Calculated properties

We ran HSE06 on the Va(F) defect in cubic barium fluoride and found that its transition level above valence band (+1/0) is 7.04 eV, its transition level below conduction band (+1/0) is 1.72 eV, its transition level above valence band (0/-1) is 8.36 eV and its transition level below conduction band (0/-1) is 0.40 eV. When the (10-10) surface of Ti (P6/mmm) (ending in Ti over Ti) is calculated with r2SCAN, the work function is 3.6 eV. In experiments on Ti (P63/mmc), the work function is 4.45 eV (photoelectric). When the Li(Zn) defect in MgZn₂S₃ (Imm2) is calculated with r²SCAN with HSE06 band edges, the transition level above valence band (0/-1) is 0.58 eV and the transition level below conduction band (0/-1) is 3.11 eV. When the (001) surface of chalcopyrite Ga₀.₅Al₀.₅P (top layer half a layer of P, then GaAl) is calculated with r2SCAN, the outer atoms move out from slab middle (P) is 0.00 Å.